compound  system  functional  remark  result
V_O near the interface of orthorhombic Hf0.5Zr0.5O2 with its (100) face on amorphous Al2O3  distance to interface 2 = 0.1 Å, in a-Al2O3, nearest neighbors 2 × Al, 1 × Hf, 1 × Zr  hybrid DFT (HSE06)  one site in one model; the glass itself may hold the carrier; a broken-symmetry spin state; this method missed its lab check  vertical trap level above E_V of orthorhombic Hf0.5Zr0.5O2 for charge -2 to -1 4.42 eV; lattice relaxation energy following the vertical -2 → -1 transition 0.90 eV; configuration-coordinate difference ΔQ between the -1 and -2 charge states 3.6 amu^½ Å
the first transition state in the aqueous oxidation of the Si-Si bond of SiH(OH)-Si on an edge of a ten-atom cage cut from silicon and capped with H, as on a (100) face (a cluster model of silicon) by peracetic acid with HF  3 further explicit waters, etchant at 1 mol/L, its parts already together, multistep oxidation; at this point: Si-O forms and H transfer  B3LYP-D4/C-PCM  -  Si-Si bond distance (bond to the leaving group) 2.364 angstrom; imaginary frequency (absolute value) 201 cm-1; length of the partially formed Si-O bond 2.091 angstrom; ∠(incoming group···central atom–leaving group) 82 degrees